Crystal, Symmetry, System, Theory, Remark, Defect formation enthalpy ΔH_f [eV]
monoclinic NaSr2LaS4, #10, "neutral Na-on-La antisite (NaLa), 32-atom cell, from the pure elements", r2SCAN+rVV10, -, 6.61
tetragonal Au9AgIn2, #123, "neutral native In interstitial (In_{i}), 24-atom cell, from the pure elements", DFT-LDA, doubtful: it includes the strain energy of another functional's geometry, 2.63
tetragonal CaPt3P, #107, "neutral native Ca interstitial (Ca_{i}), 25-atom cell, from the pure elements", DFT (r2SCAN), "doubtful: the cell, or its vacuum, may be too small for this result", 2.45
trigonal ZnTiF6, #163, "neutral Zn monovacancy (VZn), 48-atom cell, from the pure elements", hybrid DFT (HSE06), doubtful: it includes the strain energy of another functional's geometry, 11.86
haydeeite (MgH6Cu3O6Cl2), -, "neutral native Cl interstitial (Cl_{i}), 36-atom cell, from the pure elements", hybrid DFT (HSE06), doubtful: it includes the strain energy of another functional's geometry, 2.17
trigonal NbW3Se4Te4, #156, "neutral Te monovacancy (VTe) (site 3 of 4), 36-atom cell, from the pure elements", r2SCAN+rVV10, -, 1.84
orthorhombic Zn8S4Se3Te, #25, "neutral Zn monovacancy (VZn) (site 5 of 5), 32-atom cell, from the pure elements", hybrid DFT (HSE06), doubtful: it includes the strain energy of another functional's geometry, 4.55
tetragonal YHfNi, #129, "neutral Y monovacancy (VY), 24-atom cell, from the pure elements", SevenNet-l3i5 (machine-learned potential), doubtful: it relaxed to a cell whose proportions differ from the given one's by over 8%, 2.30